HSE06 ΔSCF predicts that an O atom (bonded to 2 Si at 1.70 to 1.71 Å and 1 Hf at 2.43 Å; 1.6 Å from the defect's centre; 0.5 Å into the amorphous SiO2 from the interface) at an O vacancy (charge +2; 0.6 Å into the amorphous SiO2 from the interface) in a stack of monoclinic HfO2(001) on amorphous SiO2 (remark: atoms' shifts narrowly missed their lab check; one small model of the interface; atoms move off their sites; includes this model's interface dipole) has a core-level O 1s binding-energy shift (relative to the mean line inside the monoclinic HfO2 without the defect) of 3.22 eV. HSE06-D3(BJ)//r²SCAN+rVV10 predicts that the reaction O-AlMe(OiPr)* + NH2 → O-Al(OiPr)(CH2)* + NH3 (hydrogen abstraction by a radical; following O-H* + AlMe2(OiPr) → O-AlMe(OiPr)* + CH4; the grafted Al is bonded to one O and one OH of the surface) on α-cristobalite SiO₂(101) at a hydroxyl coverage of 4.9 nm⁻² (one OH per silanol Si) (1.63 nm² cell) (remark: not checked against measurements) has an adsorption energy before reaction (negative if bound) of -0.75 eV. binary-encounter-Bethe (BEB) theory on Hartree-Fock orbitals with an ωB97M-V threshold predicts that gaseous PH2 (name: phosphorus dihydride) (remark: this method missed its lab check) has a peak total electron-impact ionization cross section of 4.66 Å². B3LYP-D4/C-PCM predicts that the first intermediate in the aqueous cleavage of the Ti-O bond of Ti(OH)3-OTi(OH)3 (a cluster model of TiO2) by oxalic acid (3 further explicit waters, etchant at 1 mol/L, a path on which the metal first binds the new group; at this point: with the bond whole and a new group other than water on the metal) has a Ti-O distance (bond to the leaving group) of 1.822 Å.